Calculated properties

crystal & space group & method & remark & E$_{mix}$ (ref. SrAu$_3$Ga and SrPd$_3$Ga, both P4/nmm) [meV per atom] \\
\hline
Sr2Pd5AuGa2 & P4mm & MACE-MPA-0 (machine-learned potential) & doubtful: the cell and its end members may not have kept one structure & -9.323 \\